Computed values

compound, symmetry, system, method, formation energy for E_F in the middle of the band gap [eV]
Ca2Ge, Pnma, "Na on Ca's site, site 4c at 0.02 0.25 0.18, in the growth that favours it most", r2SCAN with HSE06 band edges, 0.12